Relaxed structures from a DFT study of an O vacancy near the interface of orthorhombic HfO2(100) on amorphous Al2O3

They can include metastable forms and reference structures, such as a clean host or a free molecule. Learned potentials proposed many of the starting structures, and made any amorphous part.

A periodic cell (Al54Hf50O180), relaxed in r2SCAN:
284
Lattice="11.2608 0 0 0.0512 11.2991 0 0 0 24.4026" pbc="T T T"
O 7.087 3.94 0.011
O 6.171 1.582 0.084
O 3.612 8.153 0.112
O 7.459 8.694 0.136
O 4.49 10.743 0.093
O 1.377 3.401 0.161
O 4.668 4.465 0.236
O 8.58 6.103 0.161
O 10.053 10.048 0.375
O 8.984 2.181 0.534
O 11.085 6.452 0.539
O 1.812 10.948 0.55
Hf 6.416 11.041 0.915
Hf 1.903 1.658 1.12
Hf 8.825 4.236 1.131
Hf 4.129 6.369 1.052
Hf 11.065 8.328 1.209
Hf 1.068 5.063 1.417
Hf 9.852 0.616 1.547
Hf 5.521 3.023 1.456
Hf 7.519 7.193 1.501
Hf 3.253 9.696 1.456
O 3.766 1.798 1.82
O 8.153 10.894 1.973
O 10.595 4.032 2.081
O 1.548 8.539 2.068
O 5.905 6.14 2.224
O 9.432 7.898 2.407
O 0.441 1.142 2.491
O 7.302 3.4 2.541
O 2.811 5.62 2.523
O 5.103 10.167 2.456
O 6.056 1.2 2.681
O 3.869 7.956 2.72
O 1.635 3.38 2.766
O 8.343 5.644 2.788
O 10.569 10.214 2.839
O 0.409 6.343 3.141
O 7.101 8.496 3.131
O 2.67 10.866 3.147
O 9.384 1.739 3.239
O 4.888 3.911 3.236
Hf 4.347 0.634 3.701
Hf 8.794 9.62 3.683
Hf 11.114 2.884 3.761
Hf 6.584 5.106 3.847
Hf 2.126 7.396 3.773
Hf 7.537 1.828 4.059
Hf 3.069 4.07 4.102
Hf 9.855 6.338 4.065
Hf 5.322 8.619 4.078
Hf 0.822 10.853 4.091
O 3.168 1.999 4.62
O 7.699 11.054 4.625
O 9.962 4.303 4.665
O 5.438 6.569 4.7
O 0.956 8.809 4.651
O 0.158 1.288 5.12
O 2.415 5.814 5.127
O 9.189 8.079 5.079
O 4.683 10.362 5.107
O 6.918 3.529 5.176
O 5.782 1.296 5.345
O 1.305 3.541 5.382
O 8.067 5.808 5.377
O 3.552 8.09 5.36
O 10.33 10.332 5.404
O 8.793 2.019 5.84
O 11.069 6.543 5.831
O 6.585 8.816 5.827
O 2.077 11.044 5.846
O 4.318 4.276 5.853
Hf 1.952 1.787 6.378
Hf 8.717 4.068 6.395
Hf 4.222 6.34 6.389
Hf 10.97 8.599 6.375
Hf 6.495 10.862 6.365
Hf 9.951 0.613 6.703
Hf 5.485 2.862 6.728
Hf 0.97 5.125 6.713
Hf 7.742 7.393 6.71
Hf 3.26 9.658 6.722
O 3.775 1.696 7.282
O 10.538 3.957 7.292
O 6.06 6.221 7.26
O 1.535 8.528 7.286
O 8.293 10.763 7.298
O 0.477 1.111 7.721
O 2.745 5.64 7.708
O 7.257 3.401 7.764
O 9.515 7.92 7.754
O 5.057 10.164 7.777
O 6.139 1.138 8.005
O 1.619 3.37 8.016
O 8.422 5.648 8.001
O 3.907 7.914 7.973
O 10.634 10.155 7.995
O 9.385 1.735 8.487
O 4.909 3.958 8.489
O 0.399 6.246 8.472
O 7.178 8.475 8.476
O 2.708 10.743 8.499
Hf 4.384 0.584 9.018
Hf 11.08 2.844 9.015
Hf 6.614 5.128 9.007
Hf 2.13 7.367 8.983
Hf 8.85 9.681 9.045
Hf 3.094 4.005 9.331
Hf 9.858 6.361 9.349
Hf 0.839 10.774 9.281
Hf 7.581 1.835 9.399
Hf 5.377 8.572 9.368
O 5.374 6.514 9.82
O 3.184 1.958 9.899
O 0.938 8.756 9.908
O 10.013 4.319 9.964
O 7.698 11.106 9.958
O 2.436 5.73 10.231
O 0.193 1.198 10.284
O 6.969 3.567 10.364
O 9.266 8.096 10.404
O 4.747 10.322 10.468
O 8.045 5.841 10.599
O 3.534 8.053 10.624
O 10.282 10.388 10.6
O 5.717 1.344 10.679
O 1.311 3.467 10.679
O 6.709 8.852 11.04
O 8.838 2.022 11.165
O 4.334 4.249 11.187
O 11.054 6.573 11.216
O 2.106 10.896 11.16
Hf 1.876 1.569 11.487
Hf 8.637 4.114 11.636
Hf 4.135 6.279 11.57
Hf 11.03 8.719 11.644
Hf 6.513 10.853 11.702
Hf 0.854 5.038 11.873
Hf 7.853 7.436 11.935
Hf 3.406 9.567 12.061
Hf 9.97 0.589 12.16
Hf 5.362 2.783 12.154
O 5.956 6.684 12.352
O 10.441 4.062 12.6
O 3.429 1.972 12.692
O 2.403 5.931 12.706
O 1.534 8.49 12.729
O 8.415 10.606 12.674
O 0.412 1.614 12.915
O 7.099 3.529 12.964
O 9.68 8.085 13.142
O 5.183 9.946 13.147
O 11.091 10.309 13.077
O 6.203 1.044 13.168
O 8.564 5.768 13.248
O 3.892 7.732 13.344
O 7.35 8.209 13.797
O 9.371 1.954 13.874
Al 10.932 2.939 13.921
O 1.365 3.884 13.858
Al 5.644 7.683 13.9
O 2.835 10.387 13.865
Al 2.24 7.204 13.966
Al 2.885 2.884 14.123
O 4.402 3.787 14.084
Al 8.633 9.46 14.125
Al 10.011 6.632 14.246
Al 1.174 9.867 14.184
Al 7.843 2.695 14.329
Al 6.295 0.376 14.802
Al 7.605 5.689 14.789
O 5.872 6.03 14.783
Al 4.196 9.928 14.961
Al 4.407 5.133 15.175
O 1.517 8.323 15.22
O 7.58 10.509 15.191
Al 0.897 5.023 15.327
O 2.717 5.855 15.267
O 8.035 4.101 15.411
O 5.252 8.497 15.435
O 6.911 1.836 15.495
O 2.345 2.106 15.498
O 10.748 3.838 15.542
O 9.721 9.386 15.57
O 0.788 10.945 15.622
O 8.883 6.578 15.685
O 4.905 0.041 15.761
Al 1.665 0.923 16.477
O 3.2 9.862 16.462
Al 9.321 3.974 16.634
Al 10.962 10.002 16.622
Al 8.334 10.211 16.787
O 4.38 4.844 16.92
Al 2.17 8.571 16.892
Al 6.102 8.133 16.961
Al 7.283 1.942 17.186
O 9.033 2.329 17.243
O 1.14 5.225 17.171
O 7.811 8.595 17.321
O 6.613 6.417 17.351
Al 4.306 10.935 17.447
Al 2.884 5.624 17.498
Al 8.55 6.882 17.576
O 9.827 10.916 17.589
O 7.329 0.237 17.695
O 0.506 1.474 17.717
O 3.063 7.343 17.741
O 2.775 0.616 17.825
O 0.722 9.138 17.787
O 6.411 3.191 17.916
Al 5.899 4.834 17.868
O 5.273 9.363 17.875
O 8.951 5.073 17.957
Al 10.11 1.268 18.16
O 10.274 7.145 18.243
Al 0.183 5.833 18.561
O 5.049 0.264 18.951
Al 1.658 1.1 19.152
O 3.077 5.326 19.294
Al 0.037 8.316 19.282
Al 6.901 0.053 19.404
O 1.192 6.966 19.471
O 5.809 4.944 19.63
Al 4.957 9.199 19.566
O 1.646 2.842 19.745
O 7.923 6.79 19.712
Al 3.026 7.231 19.745
O 10.114 2.075 19.761
O 10.782 4.712 19.751
O 4.941 7.46 19.841
O 3.186 9.179 19.815
Al 8.973 5.131 19.932
O 0.54 11.17 19.963
O 8.659 0.134 20.15
O 9.788 8.877 20.132
Al 3.023 3.867 20.237
O 6.727 1.608 20.306
O 4.415 2.826 20.266
O 8.067 3.679 20.295
Al 6.256 6.451 20.32
O 6.383 9.944 20.316
Al 4.479 1.075 20.397
Al 0.045 3.18 20.395
Al 6.224 3.369 20.387
O 2.783 0.561 20.485
Al 8.517 1.937 20.635
Al 10.203 10.57 20.643
Al 2.046 10.229 20.728
O 0.826 8.916 20.955
Al 8.848 7.677 21.109
O 9.267 5.978 21.555
O 3.017 7.157 21.791
O 5.014 0.311 21.943
O 2.507 4.28 21.932
O 7.711 8.698 22.04
O 0.189 2.745 22.105
O 6.369 6.248 22.06
Al 6.332 10.255 22.063
O 6.14 3.518 22.225
O 8.664 2.068 22.407
O 0.457 6.329 22.435
Al 0.27 8.09 22.388
O 2.764 10.089 22.409
O 10.285 10.54 22.4
O 5.269 8.882 22.54
Al 2.119 5.886 22.636
Al 3.569 8.537 22.786
Al 1.768 2.968 22.895
O 9.826 7.968 22.908
Al 3.658 0.159 23.079
Al 6.547 7.766 23.103
Al 7.176 2.489 23.312
Al 10.01 5.993 23.276
O 2.723 1.602 23.395
Al 10.124 2.463 23.414
Al 6.005 4.968 23.371
Al 8.826 9.564 23.388
O 7.415 10.85 23.375
O 9.995 4.22 23.77
O 0.831 8.9 23.818
Al 0.281 10.65 23.792
O 11.124 1.105 24.215
O 5.885 6.663 24.319
O 2.418 5.828 24.364

A periodic cell (Al54Hf50O180), relaxed in r2SCAN:
284
Lattice="11.2608 0 0 0.0512 11.2991 0 0 0 24.4026" pbc="T T T"
O 7.101 3.966 0.044
O 6.189 1.587 0.104
O 3.638 8.149 0.147
O 7.496 8.694 0.116
O 4.535 10.711 0.116
O 1.428 3.425 0.175
O 4.672 4.468 0.241
O 8.604 6.133 0.155
O 10.056 10.094 0.331
O 8.944 2.2 0.483
O 11.107 6.497 0.507
O 1.87 10.99 0.499
Hf 6.418 11.068 0.971
Hf 1.907 1.686 1.148
Hf 8.835 4.272 1.138
Hf 4.143 6.363 1.07
Hf 11.06 8.372 1.191
Hf 1.071 5.088 1.418
Hf 5.53 3.034 1.472
Hf 7.53 7.217 1.512
Hf 3.26 9.704 1.489
Hf 9.847 0.648 1.555
O 3.776 1.802 1.817
O 8.167 10.904 1.966
O 10.608 4.03 2.063
O 1.539 8.564 2.052
O 5.91 6.165 2.228
O 9.441 7.925 2.391
O 0.442 1.154 2.494
O 2.807 5.633 2.517
O 5.102 10.183 2.48
O 7.306 3.415 2.556
O 6.056 1.208 2.691
O 3.854 7.974 2.735
O 1.635 3.391 2.768
O 8.348 5.664 2.773
O 10.565 10.239 2.816
O 0.403 6.349 3.124
O 7.099 8.517 3.126
O 2.658 10.886 3.142
O 9.375 1.762 3.224
O 4.879 3.929 3.232
Hf 4.343 0.645 3.73
Hf 8.799 9.639 3.701
Hf 11.113 2.902 3.776
Hf 2.112 7.41 3.784
Hf 6.583 5.12 3.857
Hf 7.534 1.842 4.088
Hf 3.064 4.079 4.118
Hf 9.854 6.352 4.074
Hf 5.318 8.623 4.101
Hf 0.811 10.866 4.104
O 3.156 2.009 4.624
O 0.935 8.821 4.637
O 7.681 11.065 4.622
O 9.946 4.315 4.654
O 5.418 6.574 4.7
O 0.137 1.301 5.12
O 2.398 5.826 5.122
O 9.174 8.088 5.068
O 4.662 10.37 5.114
O 6.892 3.541 5.183
O 5.766 1.304 5.354
O 1.29 3.551 5.379
O 8.05 5.82 5.355
O 3.535 8.101 5.364
O 10.309 10.342 5.391
O 8.78 2.027 5.835
O 11.059 6.554 5.817
O 6.567 8.827 5.824
O 2.054 11.052 5.846
O 4.292 4.28 5.859
Hf 1.922 1.799 6.397
Hf 8.689 4.082 6.405
Hf 4.189 6.35 6.404
Hf 10.95 8.611 6.386
Hf 6.462 10.869 6.39
Hf 9.929 0.617 6.722
Hf 0.947 5.131 6.727
Hf 7.716 7.394 6.715
Hf 3.23 9.662 6.744
Hf 5.451 2.864 6.753
O 3.739 1.695 7.294
O 10.515 3.962 7.282
O 6.029 6.225 7.253
O 1.513 8.521 7.274
O 8.27 10.766 7.29
O 0.452 1.122 7.729
O 2.719 5.644 7.715
O 9.487 7.927 7.733
O 7.228 3.398 7.762
O 5.021 10.169 7.783
O 6.094 1.136 8.018
O 1.596 3.376 8.017
O 8.394 5.646 7.954
O 3.869 7.917 7.978
O 10.621 10.164 7.994
O 9.352 1.729 8.484
O 4.862 3.948 8.499
O 0.368 6.251 8.453
O 7.138 8.469 8.466
O 2.667 10.747 8.509
Hf 4.327 0.589 9.049
Hf 11.049 2.854 9.029
Hf 6.574 5.131 9.003
Hf 2.094 7.366 8.999
Hf 8.828 9.667 9.041
Hf 9.822 6.341 9.344
Hf 0.814 10.803 9.331
Hf 7.551 1.823 9.414
Hf 3.055 4.008 9.368
Hf 5.342 8.548 9.392
O 5.31 6.492 9.821
O 3.137 1.97 9.948
O 9.931 4.3 9.949
O 0.919 8.774 9.906
O 7.657 11.079 9.954
O 0.155 1.224 10.304
O 2.399 5.741 10.256
O 6.896 3.555 10.357
O 9.209 8.073 10.367
O 7.977 5.842 10.506
O 4.686 10.312 10.472
O 3.487 8.057 10.636
O 10.245 10.361 10.585
O 5.679 1.311 10.688
O 1.224 3.5 10.657
O 6.631 8.822 11.048
O 8.763 1.989 11.157
O 4.258 4.218 11.241
O 11.023 6.553 11.156
O 2.063 10.969 11.198
Hf 1.792 1.674 11.587
Hf 8.546 4.13 11.624
Hf 4.045 6.281 11.611
Hf 10.973 8.659 11.627
Hf 6.46 10.814 11.69
Hf 7.796 7.368 11.937
Hf 0.781 5.027 11.959
Hf 9.873 0.536 12.138
Hf 3.327 9.575 12.063
Hf 5.309 2.732 12.152
O 5.854 6.672 12.363
O 10.347 4.04 12.627
O 1.508 8.534 12.702
O 8.331 10.558 12.665
O 3.451 1.84 12.777
O 2.378 5.846 12.797
O 0.287 1.412 12.938
O 7.022 3.447 12.957
O 9.539 8.032 13.037
O 8.306 5.666 13.051
O 10.96 10.21 13.086
O 6.232 0.99 13.186
O 5.118 9.949 13.183
O 3.813 7.721 13.377
O 1.384 3.534 13.476
O 9.315 1.887 13.836
O 7.273 8.191 13.815
Al 10.899 2.863 13.851
Al 5.582 7.618 13.922
O 2.782 10.45 13.897
Al 8.631 9.376 14.046
Al 2.874 2.876 14.111
Al 2.168 7.038 14.121
Al 1.134 9.807 14.091
O 4.399 3.717 14.162
Al 7.811 2.635 14.291
Al 10.291 7.152 14.61
Al 7.711 5.646 14.7
Al 6.388 0.299 14.79
O 5.959 5.997 14.83
Al 4.195 9.929 14.894
Al 4.51 5.088 15.216
O 1.626 8.375 15.241
O 7.733 10.455 15.229
O 9.98 8.939 15.331
O 8.116 4.039 15.367
O 2.949 5.935 15.426
O 6.96 1.765 15.52
O 5.17 8.47 15.468
O 2.181 2.236 15.646
O 10.794 3.473 15.645
O 0.721 10.912 15.558
O 8.896 6.541 15.68
O 5.022 11.296 15.759
Al 1.893 0.577 16.37
Al 10.927 9.859 16.486
O 3.109 10.086 16.478
Al 0.958 3.184 16.614
Al 9.304 3.824 16.66
Al 6.098 8.063 16.944
Al 2.225 8.624 16.883
Al 8.186 10.221 16.914
O 4.447 4.726 16.964
Al 7.33 1.9 17.203
Al 2.944 5.627 17.326
O 7.825 8.545 17.293
O 9.065 2.197 17.376
O 1.275 4.774 17.424
O 6.624 6.378 17.42
O 9.788 10.826 17.376
Al 8.577 6.79 17.535
Al 4.406 10.962 17.474
O 0.553 1.683 17.562
O 7.207 0.202 17.731
O 3.06 7.356 17.73
O 0.732 9.149 17.73
O 2.848 0.737 17.844
O 5.298 9.36 17.848
O 6.468 3.143 17.94
Al 5.933 4.774 17.913
O 9.006 4.995 17.953
O 10.35 7.078 18.167
Al 10.174 1.062 18.356
Al 0.28 5.789 18.596
O 5.02 0.223 19.054
Al 1.625 1.151 19.096
Al 11.296 8.314 19.184
O 3.138 5.37 19.266
O 0.17 0.075 19.488
Al 6.915 0.108 19.467
O 1.225 7.021 19.48
Al 5.066 9.189 19.56
O 1.68 2.872 19.726
O 5.798 4.892 19.676
O 7.982 6.754 19.707
Al 3.102 7.197 19.689
O 10.156 2.238 19.776
O 10.836 4.787 19.842
O 5.03 7.452 19.813
O 3.288 9.149 19.777
O 8.782 0.217 19.932
Al 9.019 5.136 19.963
O 9.805 8.855 20.081
Al 3.068 3.919 20.216
O 4.4 2.789 20.313
O 8.06 3.732 20.336
Al 6.31 6.405 20.316
O 6.467 9.961 20.336
Al 4.356 1.048 20.444
O 6.801 1.615 20.371
O 2.623 0.506 20.467
Al 0.105 3.247 20.455
Al 6.238 3.346 20.476
Al 8.585 2.02 20.615
Al 10.258 10.56 20.573
Al 2.264 10.117 20.784
O 0.798 9.151 20.87
Al 8.88 7.675 21.115
O 9.287 5.993 21.593
O 3.047 7.197 21.774
O 4.952 0.277 21.938
O 2.525 4.331 21.908
O 7.734 8.688 22.026
O 0.264 2.774 22.138
O 6.4 6.224 22.058
Al 6.321 10.263 22.089
O 6.173 3.482 22.286
Al 0.29 8.193 22.331
O 10.333 10.622 22.329
O 8.731 2.086 22.387
O 0.487 6.433 22.384
O 2.86 10.043 22.438
O 5.317 8.856 22.538
Al 2.129 5.938 22.621
Al 3.645 8.497 22.837
Al 1.841 3.019 22.918
O 9.858 8.037 22.866
Al 6.599 7.741 23.099
Al 3.66 0.151 23.171
Al 10.049 6.036 23.29
O 2.771 1.63 23.371
Al 7.279 2.48 23.389
Al 10.168 2.5 23.414
Al 6.018 4.958 23.389
Al 8.816 9.582 23.382
O 7.426 10.87 23.356
O 10.04 4.253 23.779
O 0.845 8.969 23.778
Al 0.28 10.709 23.775
O 11.14 1.149 24.239
O 2.424 5.848 24.345
O 5.896 6.663 24.313

A periodic cell (Al54Hf50O180, charge +2), relaxed in HSE06:
284
Lattice="11.2608 0 0 0.0512 11.2991 0 0 0 24.4026" pbc="T T T"
O 6.191 1.567 0.13
O 7.088 3.946 0.079
O 7.48 8.672 0.105
O 4.515 10.693 0.116
O 1.402 3.391 0.191
O 8.596 6.113 0.171
O 3.623 8.127 0.159
O 4.669 4.458 0.259
O 10.027 10.069 0.335
O 8.916 2.193 0.477
O 11.097 6.476 0.514
O 1.846 10.968 0.498
Hf 6.404 11.046 0.954
Hf 1.904 1.653 1.147
Hf 8.829 4.267 1.14
Hf 4.141 6.343 1.069
Hf 11.048 8.348 1.18
Hf 1.068 5.076 1.42
Hf 5.531 3.024 1.483
Hf 7.524 7.219 1.508
Hf 3.242 9.697 1.488
Hf 9.834 0.641 1.555
O 3.769 1.809 1.836
O 8.148 10.912 1.97
O 10.596 4.046 2.077
O 1.519 8.575 2.058
O 5.893 6.208 2.25
O 9.431 7.936 2.402
O 0.426 1.176 2.499
O 2.793 5.655 2.529
O 5.081 10.203 2.489
O 7.295 3.436 2.583
O 6.05 1.226 2.713
O 1.626 3.414 2.783
O 8.334 5.679 2.79
O 3.835 8 2.758
O 10.544 10.271 2.826
O 0.393 6.373 3.129
O 7.089 8.541 3.123
O 2.644 10.921 3.13
O 9.366 1.782 3.222
O 4.878 3.96 3.238
Hf 4.328 0.671 3.714
Hf 8.774 9.662 3.685
Hf 11.097 2.928 3.768
Hf 2.093 7.434 3.777
Hf 6.571 5.146 3.854
Hf 7.528 1.875 4.087
Hf 3.058 4.112 4.111
Hf 9.844 6.387 4.07
Hf 5.309 8.655 4.094
Hf 0.798 10.901 4.095
O 3.163 2.053 4.637
O 0.945 8.867 4.644
O 7.688 11.104 4.634
O 9.945 4.354 4.672
O 5.439 6.616 4.729
O 0.145 1.342 5.132
O 2.409 5.866 5.138
O 9.178 8.13 5.074
O 4.669 10.41 5.124
O 6.9 3.587 5.211
O 5.772 1.352 5.367
O 1.286 3.6 5.38
O 8.053 5.866 5.384
O 3.546 8.141 5.383
O 10.324 10.39 5.4
O 8.788 2.088 5.842
O 11.068 6.608 5.817
O 6.571 8.879 5.832
O 2.063 11.107 5.848
O 4.299 4.336 5.871
Hf 1.934 1.849 6.373
Hf 8.695 4.13 6.396
Hf 4.204 6.397 6.396
Hf 10.959 8.657 6.366
Hf 6.471 10.916 6.372
Hf 9.939 0.67 6.705
Hf 5.466 2.922 6.744
Hf 0.965 5.191 6.707
Hf 7.715 7.452 6.714
Hf 3.24 9.719 6.729
O 3.75 1.782 7.303
O 10.515 4.064 7.305
O 6.03 6.304 7.301
O 1.527 8.583 7.275
O 8.28 10.832 7.287
O 0.456 1.199 7.743
O 2.73 5.714 7.737
O 9.486 8 7.729
O 7.237 3.483 7.809
O 5.029 10.246 7.801
O 6.106 1.22 8.022
O 1.607 3.451 7.987
O 8.388 5.726 8.004
O 3.882 7.994 8.008
O 10.634 10.24 7.994
O 9.359 1.817 8.482
O 4.894 4.036 8.522
O 0.389 6.329 8.466
O 7.143 8.561 8.497
O 2.687 10.827 8.51
Hf 4.334 0.684 9.029
Hf 11.053 2.934 8.985
Hf 6.578 5.217 9.025
Hf 2.099 7.452 8.982
Hf 8.839 9.752 9.008
Hf 3.062 4.101 9.315
Hf 9.836 6.425 9.323
Hf 0.829 10.897 9.303
Hf 7.544 1.95 9.391
Hf 5.334 8.67 9.382
O 3.161 2.075 9.931
O 5.342 6.606 9.881
O 0.944 8.864 9.88
O 7.707 11.203 9.938
O 9.992 4.407 9.994
O 0.159 1.321 10.326
O 2.431 5.831 10.284
O 9.224 8.156 10.336
O 6.9 3.669 10.448
O 4.719 10.435 10.505
O 1.261 3.579 10.568
O 8.026 5.921 10.587
O 10.319 10.435 10.586
O 5.709 1.435 10.684
O 3.518 8.184 10.685
O 8.807 2.176 11.126
O 6.621 8.951 11.104
O 11.06 6.655 11.196
O 2.09 11.088 11.197
O 4.248 4.338 11.288
Hf 1.85 1.813 11.57
Hf 4.087 6.401 11.603
Hf 11.008 8.731 11.578
Hf 8.638 4.243 11.665
Hf 6.521 10.976 11.658
Hf 0.87 5.085 11.839
Hf 7.775 7.504 11.887
Hf 9.949 0.722 11.986
Hf 5.384 2.898 12.138
Hf 3.338 9.757 12.058
O 5.926 6.674 12.406
O 8.4 10.75 12.519
O 1.507 8.755 12.618
O 3.545 1.84 12.722
O 10.456 4.191 12.667
O 2.29 6.059 12.828
O 0.338 1.465 12.924
O 9.525 8.204 12.941
O 6.481 1.238 13.148
O 7.084 3.725 13.079
O 8.507 5.881 13.222
O 1.51 3.541 13.32
O 5.303 10.265 13.347
O 10.819 10.286 13.263
O 3.962 7.831 13.414
O 9.345 1.943 13.71
Al 10.921 2.911 13.829
O 7.405 8.107 13.919
Al 9.096 9.863 13.902
Al 5.724 7.485 14.03
O 2.826 10.403 13.955
Al 2.917 2.813 14.085
Al 1.15 9.778 14.111
Al 7.715 2.41 14.175
O 4.434 3.65 14.178
Al 2.531 7.065 14.226
Al 8.995 7.417 14.495
Al 7.613 5.231 14.616
Al 6.286 0.165 14.651
O 5.96 5.842 14.844
Al 4.238 9.832 14.963
O 7.85 10.514 15.088
O 1.539 8.19 15.176
Al 4.541 4.949 15.308
O 9.842 8.857 15.332
O 8.12 3.764 15.372
O 6.877 1.618 15.475
O 3.045 5.882 15.451
O 5.268 8.375 15.497
O 2.117 2.236 15.597
O 10.799 3.483 15.616
O 0.726 10.762 15.61
O 8.653 6.295 15.759
O 5.029 11.194 15.814
Al 1.703 0.646 16.391
Al 10.882 9.696 16.504
O 3.185 9.797 16.474
Al 0.927 3.18 16.62
Al 9.264 3.695 16.687
Al 8.165 10.135 16.804
Al 2.176 8.469 16.871
O 4.417 4.581 17.029
Al 6.091 7.973 17.024
Al 7.3 1.779 17.128
O 7.812 8.454 17.239
O 9.053 2.058 17.35
O 9.767 10.708 17.346
O 1.269 4.739 17.427
Al 2.959 5.519 17.444
O 0.529 1.646 17.515
O 6.541 6.29 17.512
Al 4.354 10.823 17.473
Al 8.496 6.649 17.61
O 7.205 0.086 17.69
O 0.691 8.984 17.707
O 2.746 0.546 17.781
O 3.021 7.242 17.761
O 6.505 3.058 17.883
O 5.3 9.261 17.913
Al 5.924 4.652 17.967
O 8.982 4.867 17.982
O 10.302 6.967 18.191
Al 10.078 0.93 18.392
Al 0.253 5.715 18.629
O 4.986 0.207 18.997
Al 1.592 1.053 19.083
Al 11.256 8.214 19.195
O 3.114 5.283 19.315
Al 6.868 0.043 19.414
O 0.188 11.293 19.441
O 1.194 6.942 19.511
Al 5.053 9.071 19.611
O 1.668 2.778 19.714
O 5.78 4.773 19.717
O 7.963 6.661 19.699
Al 3.071 7.123 19.739
O 10.138 2.162 19.769
O 3.277 9.055 19.806
O 8.787 0.154 19.874
O 10.826 4.698 19.86
O 5.002 7.342 19.854
Al 9.011 5.043 19.989
O 9.782 8.775 20.084
Al 3.047 3.826 20.257
Al 6.294 6.299 20.326
O 6.418 9.931 20.34
O 2.602 0.417 20.433
Al 4.336 0.969 20.424
O 6.79 1.528 20.373
O 4.381 2.71 20.362
O 8.042 3.653 20.371
Al 0.093 3.154 20.452
Al 6.226 3.252 20.549
Al 8.568 1.943 20.619
Al 10.246 10.475 20.563
Al 2.253 10.039 20.79
O 0.762 9.111 20.864
Al 8.852 7.609 21.119
O 9.275 5.94 21.593
O 3.019 7.148 21.791
O 4.907 0.227 21.934
O 2.484 4.279 21.922
O 7.714 8.643 22.013
O 0.244 2.717 22.142
O 6.4 6.17 22.07
Al 6.282 10.236 22.089
O 6.178 3.426 22.336
Al 0.256 8.162 22.336
O 10.296 10.564 22.32
O 8.724 2.027 22.393
O 0.465 6.405 22.399
O 2.832 9.992 22.446
O 5.295 8.811 22.529
Al 2.099 5.892 22.634
Al 3.626 8.453 22.846
Al 1.806 2.976 22.936
O 9.829 7.99 22.871
Al 6.584 7.705 23.089
Al 3.623 0.111 23.169
Al 10.035 6.008 23.291
O 2.741 1.592 23.388
Al 7.307 2.447 23.434
Al 10.15 2.474 23.41
Al 6.018 4.924 23.407
Al 8.792 9.548 23.367
O 7.391 10.833 23.353
O 10.021 4.227 23.783
O 0.811 8.947 23.777
Al 0.238 10.679 23.771
O 11.105 1.116 24.242
O 5.894 6.637 24.317
O 2.416 5.813 24.353
